DFT results

r²SCAN+SOC gives a (100) slab of LuCuAs₂ [P4/nmm, #129] (5.7 Å film) a density of states within about 0.2 eV of the Fermi energy of 0.473 states/eV per atom. DFT-HSE06 predicts that a (101̄0) slab of RhTeS₂ [R3̄m, #166] (10.2 Å film) has a density of states within about 0.2 eV of the Fermi energy of 0.190 states/eV per atom. SG4 predicts that Hf₂CoSn [P2₁/m, #11] has a density of states within about 0.2 eV of the Fermi energy of 0.834 states/eV per atom. DFT-HSE06 gives a (100) slab of Ir₃Zn [I4/mmm, #139] (7.6 Å film) a density of states within about 0.2 eV of the Fermi energy of 0.611 states/eV per atom. vdW-DF-cx gives the (110) surface of MgPtAs [F-43m] (12.8 Å film) a density of states within about 0.2 eV of the Fermi energy of 0.431 states/eV per atom. vdW-DF2 predicts that a (110) slab of YSc₂Cu [Cmcm, #63] (8.5 Å film) has a density of states within about 0.2 eV of the Fermi energy of 1.423 states/eV per atom. DFT-r2SCAN gives a (110) slab of tetrataenite (FeNi) (3.5 Å film) a density of states within about 0.2 eV of the Fermi energy of 0.895 states/eV per atom, a DOS spin polarization near EF of -68.83 % and a largest on-site spin moment of 3.089 μB. optB88-vdW gives a (010) slab of PtNi₂ [Cmcm, #63] (11.0 Å film) a density of states within about 0.2 eV of the Fermi energy of 1.509 states/eV per atom and a largest on-site spin moment of 0.758 μB. DFT-PBEsol predicts that a slab cut parallel to the (100) plane of Mn₃Ga₂Al₂ (about 8 Å thick (on the ordered crystal's own axes), with Sn for the outermost Al) has a density of states within about 0.2 eV of the Fermi energy of 0.627 states/eV per atom, a DOS spin polarization near EF of -5.93 % and a largest on-site spin moment of 2.983 μB. r²SCAN+SOC predicts that the (100) surface of SrAuBi2 [P4/nmm] (4.7 Å film) has a density of states within about 0.2 eV of the Fermi energy of 0.501 states/eV per atom. DFT-r2SCAN gives a slab cut parallel to the (101̄0) plane of La₂Pd₆Al (about 10 Å thick (on the ordered crystal's own axes), with Y for the outermost La) a density of states within about 0.2 eV of the Fermi energy of 0.392 states/eV per atom. HSE12s gives a (101) slab of Ba₂CaCu₂ZnO₆ [P4/mmm, #123] (11.0 Å film) a density of states within about 0.2 eV of the Fermi energy of 0.080 states/eV per atom. r²SCAN+SOC gives Ba₂ZnIn [Fm3̄m, #225] a density of states within about 0.2 eV of the Fermi energy of 0.811 states/eV per atom and an average Fermi velocity of 4.469 10⁵ m/s. DFT-PBEsol gives a (110) slab of Ta₃Nb₄Mn [P4/mmm, #123] (6.8 Å film) a density of states within about 0.2 eV of the Fermi energy of 1.150 states/eV per atom, a DOS spin polarization near EF of -4.65 % and a largest on-site spin moment of 0.885 μB. DFT (LDA) gives MnAgZn [P4/nmm, #129] a density of states within about 0.2 eV of the Fermi energy of 0.548 states/eV per atom. DFT-HSE06 gives a (100) film of Au6AgIn2 (about 9 Å thick) a density of states within about 0.2 eV of the Fermi energy of 0.267 states/eV per atom.